DFT results

Calculations on Co2AlGa2 (P-3m1) with OFR2 yield a volume of 13.1 Å³/atom. Calculations on SrRhSn (P4/nmm) (+1% uniaxial strain along [110]) with DFT-r2SCAN yield a mean transverse strain of -0.307 %. Calculations on hexagonal PtRhTa (P6$_3$/mmc) (keeping the TaRhCo lattice) with PET-OMat-S (machine-learned potential) yield a lowest optical phonon at the zone centre (negative if imaginary) of 69.75 cm⁻¹. With DFT-HSE06, we obtain for ReO3-type tungstia ([001]–[110] shear strain: +2.25%) a lowest optical phonon at the zone centre (negative if imaginary) of -339.2 cm⁻¹. Calculations on GdNbO4 (P2/c) with DFT-HSE06 yield a volume of 12.6 Å³/atom. Calculations on kesterite-type ZnCu$_2$GeTe$_4$ with HISS yield a volume of 27.2 Å³/atom. Calculations on cubic Pb$_2$Ca$_6$NF (Fm$\bar{3}$m) with mBJ yield a mean electron mass of 0.11 m_e. Calculations on Hf3Si2 (P4/mbm) (+1% biaxial strain in the (001) plane, other dimensions held) with revTPSS yield a calculated band gap of 0.00 eV. With DFT-PBEsol, we obtain for orthorhombic ZnMgSiS$_4$ (Imma) a hole mass (harmonic mean over directions) of 0.588 m_e, a shear modulus (Hill average) of 38.20 GPa, a Young's modulus (Hill average) of 99.95 GPa, a highest zone-centre vibration of the computed cell of 463.4 cm⁻¹, an energy of mixing from Mg2SiS4 and Zn2SiS4 in the Fd-3m structure of 4.471 meV/atom and a Poisson's ratio (Hill average) of 0.308. Calculations on monoclinic ordered LaAl$_{0.25}$Ga$_{0.75}$ (Cm) with DFT-r2SCAN yield an energy of formation of -0.63 eV/atom. Calculations on cubic ordered Ba$_{0.5}$Sr$_{0.5}$NbO$_3$ (Fm$\bar{3}$m) (pressure: 10 GPa) with PET-OMat-S (machine-learned potential) yield a volume of 13.3 Å³/atom. With r²SCAN0, we obtain for orthorhombic TiZr$_2$SiO$_8$ (C222) a calculated band gap of 5.23 eV. Calculations on orthorhombic ordered Mg$_{0.2}$Zn$_{0.8}$Se$_{0.2}$Te$_{0.8}$ (Imm2) (-2.4% uniaxial deformation along [001]) with DFT-r2SCAN yield a longest distance from Zn to its first shell of neighbours of 2.642 Å and a mean transverse strain of 0.895 %. With DFT-r2SCAN, we obtain for rhombohedral CdPb$_3$Se$_3$Te (R3m) a volume of 28.9 Å³/atom. With GW (G0W0 from HSE06), we obtain for monoclinic AlGaS$_2$Se (Cm) (-1.2% uniaxial deformation along [010]) a calculated smallest direct gap of 3.613 eV. With SevenNet-l3i5 (machine-learned potential), we obtain for tetragonal W$_2$ZnSrO$_8$ (I$\bar{4}$) a lowest optical phonon at the zone centre (negative if imaginary) of -119.4 cm⁻¹.